Simulation summary

We ran LAK ΔSCF on r2SCAN geometries on a Zn atom (neighbours O at 2.02, 2.08, 2.19 and 2.40 Å; H at 1.58 Å; nearest metal Zn at 2.81 Å; 1.58 Å from the defect) at interstitial H (charge -1; as H on metal; nearest metals Zn at 1.6 Å, Ga at 2.2 Å, Zn at 2.7 Å, Ga at 2.9 Å and In at 3.0 Å) in amorphous In-Ga-Zn-O (In:Ga:Zn = 1:3:2) (remark: not checked against measurements; a learned potential made the glass; usually not the lowest form at this charge; without the cell's charged background, about 0.2 eV higher per unit of positive charge) and found that its core-electron binding energy shift ΔCEBE of Zn 2p from the Zn mean in the defect-free film is -0.31 eV.
When a Zn atom (neighbours O at 1.90, 2.05, 2.24 and 2.30 Å; H at 1.66 Å; nearest metal In at 3.07 Å; 1.66 Å from the defect) at interstitial H (charge -1; as H on metal; nearest metals Zn at 1.7 Å, In at 1.9 Å, Zn at 3.0 Å, Ga at 3.3 Å and Ga at 3.5 Å) in amorphous InGaZnO4 of low density (5.53 g/cm³) is calculated with LAK ΔSCF on r2SCAN geometries (remark: not checked against measurements; a learned potential made the glass; usually not the lowest form at this charge; without the cell's charged background, about 0.2 eV higher per unit of positive charge), the core-electron binding energy shift ΔCEBE of Zn 2p from the Zn mean in the defect-free film is 0.06 eV.